First-principles data

hydrogenated amorphous silicon, with 10% H (modelled as H12Si108), reaction Si-H + CH3OH → Si-OCH3 + H2 of one molecule with one Si-H bond, at one 1.49 Å bond picked as typical, with the attacked Si bonded to 1 H and 3 Si, and the leaving H to 1 Si | r2SCAN+rVV10 (remark: a learned potential made the glass; some cells of the glass have a lower form) | ZPE(pre-reaction complex) − ZPE(free molecule) − ZPE(empty glass) 0.03 eV | ZPE(TS) − ZPE(free gas) − ZPE(empty glass) -0.09 eV | ZPE of products minus ZPE of reactants (free gas and empty glass as reactants, by-product removed to the gas phase) -0.16 eV